First-principles data

crystal	symmetry	theory	remark	energy of formation [eV/atom]
orthorhombic CoNiGeSi	Pmm2, no. 25	PET-OMat-S (machine-learned potential)	doubtful: it relaxed to a cell whose proportions differ from the given one's by over 8%	-0.27